Calculated properties

| crystal | system | method | remark | ΔE_seg, most stable site, referenced to the like site in bulk TiSi2 (negative for binding) [eV] |
|---|---|---|---|---|
| Sn substituting for Ti at the (011) twin boundary in C54 TiSi2 | solute coverage 0.88 nm⁻², axes a < b < c | r²SCAN | not checked against measurements | -0.95 |